Ba2CaP2 (space group No. 14)
functional: r²SCAN+rVV10
density: 3.78 g/cm³
energy above competing phases: 0 meV/atom
cohesive energy: 4.06 eV/atom

Mg5Te4S (space group No. 82)
functional: r²SCAN+rVV10
density: 3.58 g/cm³
energy above competing phases: 28 meV/atom
cohesive energy: 3.34 eV/atom

Pr3OsO7 (space group No. 63)
functional: DFT-HSE06
density: 7.65 g/cm³
energy above competing phases: -21 meV/atom

AuTl2Sn3 (space group Cm)
functional: DFT-r2SCAN
density: 9.50 g/cm³
cohesive energy: 2.90 eV/atom
states at Fermi level: 0.35 per eV per atom